DFT results

Si₄O₅N₂/Si(001) interface, Si dangling bond (backed by three Si, a model of the Pb1 centre) near the interface, 1.0 Å into the Si from interface 2, total charge +1, reaction: Si-H + H on an anion → bare Si + H2 by HSE06 + transition-state theory with a kT/h prefactor (remark: one path at one site in one model; the H2 is bound to the site; this method missed its lab check) => decadic logarithm of the forward rate constant in 1/s, corrected for zero-point energy, at 125 °C 7.3, decadic logarithm of the forward rate constant in 1/s, corrected for zero-point energy, at 400 °C 9.8